Calculated properties

Calculations on the elementary step SiBr(CH3)3* + * → SiBr(CH3)2* + CH3* on Mo(110) with rev-vdW-DF2 (remark: not checked against measurements) yield a reaction energy (each species adsorbed separately) of 0.76 eV.
Calculations on the elementary step BH3* → BH2* + H* on F-covered Ru(0001) with 11.8 preadsorbed F atoms per nm² (supercell area of 1.02 nm²) with rev-vdW-DF2 (remark: not checked against measurements) yield a reaction energy (each species adsorbed separately) of 0.48 eV.